Simulation summary

Compound  System  Theory  Shortest P-Ir contact [angstrom]  Bader charge on the phosphorus solute [e]  Normal expansion relative to the clean grain boundary [angstrom]
phosphorus at a Σ5 coincidence-site-lattice symmetric tilt boundary in fcc Ir, (210) plane and [001] tilt axis  substitutional at Ir site, 1.21 solute atoms/nm²  DFT (r2SCAN)  2.30  0.21  -0.06